{"formula": "Pd4ZnAl", "sg": "Pmn21", "xc": "PET-MAD-S 1.6 (machine-learned potential)", "minimum optical phonon frequency ω_min at the Γ point (imaginary modes negative) [cm⁻¹]": 73.68}
{"formula": "TiTaGe2", "sg": "Amm2", "xc": "DFT-PBEsol", "minimum optical phonon frequency ω_min at the Γ point (imaginary modes negative) [cm⁻¹]": 94.45}
{"formula": "Si3Ge2Sn", "sg": "P3m1", "xc": "PET-OMat-S (machine-learned potential)", "minimum optical phonon frequency ω_min at the Γ point (imaginary modes negative) [cm⁻¹]": 51.47}
{"formula": "ordered Sc0.6Ga0.4N", "sg": "C2/m", "xc": "PET-OMAD-S+D3(BJ) (machine-learned potential)", "minimum optical phonon frequency ω_min at the Γ point (imaginary modes negative) [cm⁻¹]": 132.1}
{"formula": "C", "sg": "R-3m", "case": "sheet, 4 layers", "xc": "optB86b-vdW", "minimum optical phonon frequency ω_min at the Γ point (imaginary modes negative) [cm⁻¹]": -31.44}
{"formula": "CuInSeS", "sg": "Cc", "xc": "PET-OMat-S (machine-learned potential)", "minimum optical phonon frequency ω_min at the Γ point (imaginary modes negative) [cm⁻¹]": 59.13}
{"formula": "ZrTiGe2Si2", "sg": "F222", "xc": "PET-OMAD-S (machine-learned potential)", "minimum optical phonon frequency ω_min at the Γ point (imaginary modes negative) [cm⁻¹]": 116.4}
{"formula": "SnGeSiN4", "sg": "P21/m", "xc": "DFT-PBE", "minimum optical phonon frequency ω_min at the Γ point (imaginary modes negative) [cm⁻¹]": 87.98}
{"formula": "MnRuP2", "sg": "P21/m", "xc": "DFT-PBEsol", "minimum optical phonon frequency ω_min at the Γ point (imaginary modes negative) [cm⁻¹]": 117.6}
{"formula": "Hf2TiC3", "sg": "P-3m1", "xc": "DFT-PBE", "minimum optical phonon frequency ω_min at the Γ point (imaginary modes negative) [cm⁻¹]": 120.2}
{"formula": "ordered Ta0.25Nb0.75N", "sg": "Imm2", "xc": "DFT-PBEsol", "minimum optical phonon frequency ω_min at the Γ point (imaginary modes negative) [cm⁻¹]": 155.0}
{"formula": "Fe2PtPd", "sg": "Pmmm", "xc": "SevenNet-l3i5 (machine-learned potential)", "minimum optical phonon frequency ω_min at the Γ point (imaginary modes negative) [cm⁻¹]": 46.79}
{"formula": "ZnSiN2", "sg": "R3m", "xc": "DFT-PBEsol", "minimum optical phonon frequency ω_min at the Γ point (imaginary modes negative) [cm⁻¹]": 164.0}
{"formula": "HfZr2CN2", "sg": "Immm", "xc": "PET-MAD-S 1.6 (machine-learned potential)", "minimum optical phonon frequency ω_min at the Γ point (imaginary modes negative) [cm⁻¹]": 134.6}
{"formula": "In2GaSb3", "sg": "Imm2", "xc": "PET-OMAD-S (machine-learned potential)", "minimum optical phonon frequency ω_min at the Γ point (imaginary modes negative) [cm⁻¹]": 43.70}
{"formula": "Ti3MoN2", "sg": "Imm2", "xc": "PET-OMat-S (machine-learned potential)", "minimum optical phonon frequency ω_min at the Γ point (imaginary modes negative) [cm⁻¹]": 156.1}
{"formula": "ordered In0.5Ga0.5Se", "sg": "R3m", "xc": "PET-MAD-S 1.6+D3(BJ) (machine-learned potential)", "minimum optical phonon frequency ω_min at the Γ point (imaginary modes negative) [cm⁻¹]": 45.50}
{"formula": "ordered PtGe0.5Si0.5", "sg": "Pmma", "xc": "SevenNet-l3i5 (machine-learned potential)", "minimum optical phonon frequency ω_min at the Γ point (imaginary modes negative) [cm⁻¹]": -45.76}
{"formula": "ordered K0.6Na0.4Cl", "sg": "Immm", "xc": "DFT-PBEsol", "minimum optical phonon frequency ω_min at the Γ point (imaginary modes negative) [cm⁻¹]": 50.90, "one-third of the trace of the high-frequency dielectric tensor": 2.457}
{"formula": "YNbO4", "sg": "P2/c", "xc": "MACE-MPA-0+D3(BJ) (machine-learned potential)", "minimum optical phonon frequency ω_min at the Γ point (imaginary modes negative) [cm⁻¹]": 134.7}
{"formula": "CoPtNi", "sg": "P2/m", "xc": "PET-OMat-S (machine-learned potential)", "minimum optical phonon frequency ω_min at the Γ point (imaginary modes negative) [cm⁻¹]": 69.94}
{"formula": "Ga3PAsSb", "sg": "P3m1", "xc": "DFT-PBEsol", "minimum optical phonon frequency ω_min at the Γ point (imaginary modes negative) [cm⁻¹]": 44.15}
{"formula": "Mn2FeNi", "sg": "P4mm", "xc": "PET-OMat-S (machine-learned potential)", "minimum optical phonon frequency ω_min at the Γ point (imaginary modes negative) [cm⁻¹]": 145.5}
{"formula": "Bi2Sb4Te9", "sg": "C2/m", "xc": "PET-OMat-S+D3(BJ) (machine-learned potential)", "minimum optical phonon frequency ω_min at the Γ point (imaginary modes negative) [cm⁻¹]": 35.55}